Crystal; Symmetry; Theory; Theoretical band gap [eV]
Sr6PdTi5V12O48; P-1, no. 2; HSE06; 3.40